Calculated properties

PH3 adsorbed on bare β-Si3N4(10-10), coverage 0.76 per nm², intact by r2SCAN+rVV10 => deformation energy of the surface 0.37 eV, deformation energy of the adsorbate 0.19 eV, interaction energy of the deformed adsorbate and surface -1.88 eV, nonlocal dispersion term of the adsorption energy -0.15 eV, zero-point energy change on adsorption 0.09 eV, highest harmonic wavenumber of the adsorbate 2499 cm-1
formation of VCl3 and CH3Cl from VCl4 and CH3 via gas-phase abstraction by CCSD(T)//ωB97X-D3(BJ) (remark: the same calculation in ωB97M-V missed its lab check on activation energies; a large T1 diagnostic; its basis overbinds saddles with such heavy atoms, so the barrier is probably too low) => activation enthalpy at 298 K (from separated reactants, triplet path) 15.3 kJ/mol
bare Ta(110), ordered monolayer of the thiol C11H24S (R-SH → RS* + ½ H2, R = undecyl), 3.72 molecules per nm², 2 per cell by rev-vdW-DF2 (remark: this kind of calculation missed its lab check; such tilts were far too large) => mean tilt of the tails from the surface normal 49 degrees
the reaction BH3* → BH2* + H* on Ir(111) precovered with 3.1 acac per nm², 1.61 nm² cell, acac: acetylacetonate by harmonic transition-state theory on optB88-vdW//rev-vdW-DF2 (remark: the same calculation in rev-vdW-DF2 missed its lab check on clean surfaces' barriers; an adsorbed state may be short-lived; the layer has a lower arrangement that the search missed; the search may have missed a lower arrangement of the layer; no saddle was found on the path; further bonds break past the saddle) => log10 of the forward rate constant in s⁻¹ (200 °C) 11.0, log10 of the forward rate constant in s⁻¹ (300 °C) 11.6, log10 of the forward rate constant in s⁻¹ (400 °C) 11.9
an O vacancy with added 2 H near the interface of orthorhombic HfO2(100) on amorphous SiO2, 0.7 Å into the orthorhombic HfO2 from interface 1 by HSE06 (remark: one site in one model; a metastable level; the passivant doesn't stay bonded at the defect; its depth differs with its charge; this method missed its lab check) => transition level above valence band of orthorhombic HfO2 (+4/+3) 3.60 eV, transition level above valence band of orthorhombic HfO2 (+3/+2) 1.40 eV
reaction Si2H6* → SiH3SiH2* + H* on Si-terminated CoSi2(111) precovered with 5.4 SiCl per nm², surface cell area 1.12 nm² by optB88-vdW//rev-vdW-DF2 (remark: the same calculation in rev-vdW-DF2 missed its lab check on clean surfaces' barriers; an adsorbed state may be short-lived) => reverse activation barrier from the separately adsorbed products 1.21 eV
6-cation-layer rutile (P42/mnm) TiO2(110) slab in vacuum, 2×1 cell with bare faces: 1 Mg substituted for Ti, 1 V_O, 38 Å² cell, dopant layer = 2nd cation layer from the surface by one-shot HSE06 on r2SCAN+rVV10 orbitals and geometries (remark: not checked against measurements; one-shot gaps come out too wide in this compound; the k-mesh can miss a band edge) => electron affinity (face near the dopants) 3.84 eV, electron affinity (far face) 4.59 eV, theoretical band gap (counting any surface states) 3.68 eV
a-InGaZnO4 at a low density of 4.75 g/cm³, O atom (neighbours Ga at 1.80 Å (which has 4 O), Ga at 1.86 Å (4 O), Ga at 2.27 Å (4 O); 2.59 Å from the defect) at an O vacancy (charge 0; the missing O was bonded to 2 In and 1 Ga; nearest metals Ga at 1.4 Å, In at 2.0 Å, In at 2.0 Å, Ga at 3.1 Å and Zn at 3.1 Å) by r²SCAN (remark: not checked against measurements; a learned potential made the glass; with the core hole its sign may differ) => initial-state O 1s binding-energy shift (relative to its element's mean in the defect-free film) -0.03 eV, initial-state O 1s binding-energy shift (relative to the same atom without the defect) -0.79 eV
Ge(111), with one H on each top Ge atom, etch step (*Ge)2GeI2 → the surface without it + GeI2(g) (GeI2 leaving; once the site has reacted with 1 HI), 1.25 nm² cell by HSE06-D3(BJ)//r2SCAN+rVV10 (remark: r2SCAN+rVV10 missed its lab check on desorption) => reaction energy (to the separated products) 2.55 eV
complexation equilibrium [Pb(C2H3O2)(H2O)3]⁺ + C2H3O2⁻ ⇄ [Pb(C2H3O2)2(H2O)] + 2 H2O in water, ligand, in any protonation state: acetate by PBE0-D3(BJ)/SMD//B3LYP-D4 with no outer waters (remark: the same calculation in ωB97M-V/SMD missed its lab check; the method's mean absolute error on like measurements is 10.0 log units) => log10 of the binding constant at 25 °C 7.0
CH3C(CH2)CH3 on the (111) surface of nickel by detailed balance with unit sticking on rev-vdW-DF2 (remark: this method missed its lab check on binding energies) => log10 of the desorption rate constant in s⁻¹ (200 °C) 5.8, log10 of the desorption rate constant in s⁻¹ (300 °C) 7.8, log10 of the desorption rate constant in s⁻¹ (400 °C) 9.2
tungsten carbide [No. 187], interstitial Ti diffusion by r²SCAN (remark: not checked against measurements) => migration barrier (within the (001) plane) 1.81 eV, upper bound on the migration barrier (in all three dimensions) 2.42 eV, solution energy at the highest saddle (against bulk Ti) 11.46 eV
sixfold-coordinated site on GaF3(01-12), reaction Ga(OCH3)* + 2 F* → Ga vacancy + GaF2(OCH3)(g) at a top Ga atom (originally bonded to 6 F), 2.01 nm² surface cell by r2SCAN+rVV10 (remark: not checked against measurements; a state may be metastable) => desorption energy of the etch product 5.10 eV
SiH3* on Si-terminated IrSi(011) (b < a < c) at a preadsorbed Si coverage of 7.6 nm⁻², surface cell area 1.57 nm² by optB88-vdW//rev-vdW-DF2 (remark: the same calculation in rev-vdW-DF2 missed its lab check on clean surfaces) => formation energy (against SiH4(g) and H2(g)) -0.72 eV
single GaSe-type AlS layer on a single HfS2 layer in antiparallel orientation and AbC AccA registry, stacking written from the bottom layer up, anion sites capitalized, lattice mismatch fully accommodated by strain by LDA (remark: not checked against measurements) => interlayer spacing between the facing atomic planes 2.921 Å, electrostatic potential step (vacuum above minus below) 89.3 mV, interlayer shear mode of rigid layers 20.1 cm-1, interlayer breathing mode of rigid layers 39.9 cm-1
amorphous Ga-Zn oxide (Ga:Zn = 2:1), Ga atom (bonded to 4 O; 3.33 Å from the defect) at interstitial H (charge +1; as a hydroxyl; nearest metals Ga at 2.3 Å, Ga at 2.4 Å, Ga at 2.6 Å, Ga at 3.3 Å and Ga at 3.3 Å) by LAK on r2SCAN geometries (remark: such values missed their lab check; a learned potential made the glass) => quadrupole coupling C_Q of ⁷¹Ga -6.4 MHz